* TaAgAl (Imma): PBEsol bulk modulus 170 GPa
* SnZn2AuSr (I4mm, no. 107): HSE06 bulk modulus 60 GPa
* TaAg3S3Se (R3m, no. 160): PBEsol bulk modulus 28 GPa
* Al3Pt4Ti (I4/mmm, no. 139): N12 bulk modulus 196 GPa
* Zn2AuLaGe (I4mm, no. 107): PET-OMat-S (machine-learned potential) bulk modulus 80 GPa
* Sn7Ge4Si (P3m1, no. 156): GFN1-xTB (tight binding) bulk modulus 54 GPa
* GaInPoSe2 (Cc, no. 9): PBEsol bulk modulus 18 GPa
* Ga2SrB2N (I4/mmm, no. 139): SevenNet-0 (machine-learned potential) bulk modulus 89 GPa
* ordered InP0.6As0.4 (Imm2, no. 44): PET-MAD-S 1.6+D3(BJ) (machine-learned potential) bulk modulus 63 GPa
* ordered AlP0.875As0.125 (R3m, no. 160): PET-OMAD-S (machine-learned potential) bulk modulus 81 GPa
* La5Ga (Cmmm): PBEsol (remark: doubtful: it relaxed to a cell whose proportions differ from the given one's by over 8%) bulk modulus 28 GPa
* Au3Mn2Mg (P4/mmm, no. 123): SevenNet-l3i5 (machine-learned potential) (remark: not the ground state; doubtful: it relaxed to a cell whose proportions differ from the given one's by over 8%) bulk modulus 92 GPa
* Ga2CuCaGe (I4mm, no. 107): PBEsol bulk modulus 73 GPa
* Pt2ScYMg (I-4m2, no. 119): PET-OMat-S (machine-learned potential) bulk modulus 95 GPa
* VTa2N3 (P6_3/mmc, no. 194): PBEsol bulk modulus 345 GPa
* Ti2SnO6 (Ima2): rigid-ion Morse (force field) bulk modulus 24 GPa
* Mg2In2S2Se3 (P-3m1): rVV10 bulk modulus 38 GPa
* K3TeH (Pm-3m, no. 221): PBEsol bulk modulus 17 GPa
* Na3LuCl6 (R3): PBEsol bulk modulus 23 GPa
* Ag2CdSiSe2Te2 (C2): r2SCAN bulk modulus 46 GPa
* Al3Ir2Lu (P6/mmm, no. 191): PBEsol bulk modulus 158 GPa
* HfV2WO10 (P4): PET-OMat-S (machine-learned potential) bulk modulus 101 GPa
* Cd2Ba2P2O (I4/mmm, no. 139): MACE-MPA-0 (machine-learned potential) bulk modulus 59 GPa
* Ag5Sn (C2): MACE-MPA-0 (machine-learned potential) bulk modulus 64 GPa
* SnPb3SeTe3 (P4/mmm, no. 123): optB88-vdW bulk modulus 40 GPa
* AlTlCu2SeS3 (P1, no. 1): SevenNet-l3i5 (machine-learned potential) bulk modulus 66 GPa
* VWRhAu (Pmmm): HSE06 bulk modulus 267 GPa
* ZnRu2V (P4/mmm, no. 123): vdW-DF3-opt2 bulk modulus 232 GPa
* PbBaF4 (P4/mmm, no. 123): SevenNet-l3i5 (machine-learned potential) bulk modulus 62 GPa
* CaRuPtSi2 (I-4m2): MACE-MPA-0 (machine-learned potential) bulk modulus 123 GPa
* CaKRbH4 (I4mm, no. 107): BEEF-vdW bulk modulus 18 GPa
* SnNaAs (P3m1, no. 156): PET-MAD-S 1.6 (machine-learned potential) bulk modulus 33 GPa